## inward diffusion of H at the Cu(110) surface, 1.8 H atoms/nm², from its most stable site on the surface to that up to 2.15 Å deep, no tunneling
BEEF-vdW + harmonic transition-state theory on rescaled rev-vdW-DF2 geometries and vibrations results
log₁₀ rate constant (s⁻¹) at 200 °C: 3.7
log₁₀ rate constant (s⁻¹) at 300 °C: 5.3
log₁₀ rate constant (s⁻¹) at 400 °C: 6.4